Calculated properties

## tetragonal CrGa3 (I4/mmm)
r2SCAN+rVV10 results
remark: not the ground state; doubtful: it includes the strain energy of another functional's geometry
E_f: 0.0 eV per atom